Simulation summary

formula, symmetry, case, method, remark, result
Li2SbS3, P-1, -, an optimally tuned hybrid with spin-orbit coupling, -, theoretical band-gap energy 3.07 eV
MnGaB, Cmcm, "double counting: fixed, bands: pbesol, kelvin: 600", PBEsol+DMFT at 600 K with a fixed double counting, -, relative DMFT spectral weight of the magnetic ions at the poorer gap edge (taken as 0 for no gap or a gap set by a wide band) 0.00 %; site-averaged persistent magnetic moment μ_Mn in DMFT 1.55 Bohr magnetons
RhPS, P213, (201) surface, r2SCAN+rVV10, may be polar, surface energy 2.03 J/m2
Mn3Al5, P4/mmm, -, DFT-r2SCAN, -, crystallographic density D_x 4.37 g/cm³; ΔE vs. competing phases 47 meV/atom; atomisation energy per atom 3.69 eV per atom; total DOS at the Fermi energy 0.32 per eV per atom